{"compound": "SnNb2S6", "space_group": "C2/m", "method": "PBE+D3(BJ)", "computed VBM–CBM gap [eV]": 0.00}
{"compound": "InGaS2", "space_group": "Pmn2_1", "method": "HSEsol", "computed VBM–CBM gap [eV]": 2.03}